Computed values

PBEsol predicts that NaBaScWO6 (F-43m) has a static dielectric constant of 81.5.
HSE06 gives WV2SiC4 (P3m1) a bulk modulus of 238 GPa.
r2SCAN gives KTlO2 (P-3m1) a volume of 16.0 Å³/atom.
PET-OMAD-S (machine-learned potential) predicts that ZrVInC (P-3m1) (remark: without LO-TO splitting) has a highest zone-center phonon of 654 cm-1.
OFR2 predicts that V2Pt3Ir3 (P-6m2) has a density of states within about 0.2 eV of the Fermi level of 0.818 states/eV per atom.
SCAN gives TiWCu (P4/nmm) (remark: doubtful: it includes the strain energy of another functional's geometry) a formation energy of -0.15 eV/atom.
r2SCAN gives Al2In2N2PAs (Cm) a volume of 18.0 Å³/atom.
r2SCAN predicts that Ir2CuAl4 (R-3m) has a lowest optical phonon at the zone centre (negative if imaginary) of 74.81 cm⁻¹.
LDA gives Ag2ZnIn (I-4m2) a density of states within about 0.2 eV of the Fermi level of 0.319 states/eV per atom and a mean Fermi velocity of 9.343 10⁵ m/s.
SevenNet-l3i5+D3(BJ) (machine-learned potential) predicts that BiInSb2S6 (R3m) has a volume of 23.3 Å³/atom.
MACE-MPA-0 (machine-learned potential) gives Ag3Mg2BiO6 (C2/m) a lowest optical phonon at the zone centre (negative if imaginary) of 46.22 cm⁻¹.
r2SCAN+D3(BJ)-ATM predicts that TiSi3C4 (Pmm2) (-0.5% biaxial strain in the (001) plane) (remark: without LO-TO splitting) has a highest zone-center phonon of 854 cm-1.
LDA predicts that TaTiSi (I4/mmm) (remark: doubtful: it includes the strain energy of another functional's geometry) has a formation energy of -0.62 eV/atom.
PBEsol+U predicts that Zn6TiO8 (Fm-3m) has a volume of 10.3 Å³/atom.
r2SCAN predicts that SrAl2B2O7 (R32) (on the lattice of CaAl2B2O7) has a mean distance to the nearest neighbour of 1.527 Å and a mean distance from the Sr site to its 6 nearest neighbours of 2.463 Å.
PBEsol gives FeCu3Si6N6 (P-31m) (remark: without LO-TO splitting) a highest zone-center phonon of 1267 cm-1.
r2SCAN predicts that V4TiO8 (C2/m) (remark: not the ground state) has a calculated band gap of 0.24 eV.
PBEsol gives TiVCSi (P-3m1) a formation energy of -0.77 eV/atom.
WC gives LaIrP (P63/mmc) a calculated band gap of 0.00 eV. Experiment gives LaIrP (I41md) a band gap of 0 eV (a metal, no gap).
optB86b-vdW gives Hf2ZrN (Cmmm) a formation energy of -1.06 eV/atom.
r2SCAN+rVV10 predicts that ScSb3Se4Te2 (Pm) has an electron effective mass of 0.56 m_e.
PBEsol predicts that Be4ZnCdSe6 (P1) has a static dielectric constant of 9.1.
HSEsol predicts that VSn (Cmmm) has a calculated band gap of 0.00 eV.
PBEsol gives cubic Mn2RuSn (F-43m) (remark: doubtful) a magnetic moment of 0.50 μB/atom.
optB86b-vdW gives YCo2SiAs (Fmm2) a density of states within about 0.4 eV of the Fermi level of 0.650 states/eV per atom, a spin polarisation near the Fermi level of 12.66 % and a largest spin moment on one atom of 0.539 μB.
MACE-MPA-0 (machine-learned potential) predicts that ZrRuIr6 (P4/mmm) has a lowest optical phonon at the zone centre (negative if imaginary) of 102.6 cm⁻¹.
PET-OMAD-S (machine-learned potential) predicts that Sn4PN7 (R3) has a transverse speed of sound in a polycrystal of 3.846 km/s and an elastic Debye temperature of 548.2 K.
PBEsol predicts that AlPO4 (P21) (+1.2% biaxial strain in the (001) plane) has a calculated smallest direct gap of 5.558 eV.
PBEsol predicts that NbPt3 (Fmmm) has a density of states within about 0.4 eV of the Fermi level of 0.557 states/eV per atom and a highest zone-centre vibration of the computed cell of 184.7 cm⁻¹.
PET-MAD-S 1.6 (machine-learned potential) predicts that La3CAs (Pm-3m) has a lowest optical phonon at the zone centre (negative if imaginary) of 26.02 cm⁻¹.
r2SCAN predicts that LaPt4Al3 (R-3m) has a lattice constant a of 4.270 Å, a lattice constant c of 26.91 Å, a density of 11.72 g/cm³ and a mean distance to the nearest neighbour of 2.616 Å.
PBEsol gives CaAlSi (Imma) a density of states within about 0.2 eV of the Fermi level of 0.379 states/eV per atom, a shear modulus (Hill average) of 50.30 GPa, a Young's modulus (Hill average) of 121.1 GPa, a Drude plasma energy (mean over directions) of 4.943 eV, a resistivity times mean free path, ρλ (mean over directions) of 14.78 10⁻¹⁶ Ω m² and a Poisson's ratio (Hill average) of 0.204.